Simulation summary

When Ca2SnO4 (space group Pbam) is calculated with DFT (r2SCAN), the shear modulus is 71 GPa and the Young's modulus is 181 GPa. We ran DFT (r2SCAN) on tetragonal SnP and found that its formation energy is 0.0 eV/atom.